Calculations on gaseous NbBr5⁺ (doublet, rearranged, cation of: niobium pentabromide) with ωB97X-D3(BJ) yield a shortest d(Nb–Br) of 2.320 angstrom.
With PBE0-D3(BJ), we obtain for gaseous NbBr5 a closest Nb-Br separation between the central atom and its ligands of 2.417 angstrom, a longest Nb-Br bond length, centre to ligand of 2.469 angstrom, an IAO atomic charge at the Nb centre of 1.08 e and a q_Bader(Nb), central atom of 2.16 e.